DFT results

GFN1-xTB (tight binding) run on ordered Sn0.125Ge0.75Si0.125 (space group #8), under biaxial strain of -1.5% in the (001) plane finished: volume per atom = 24.5 Å³/atom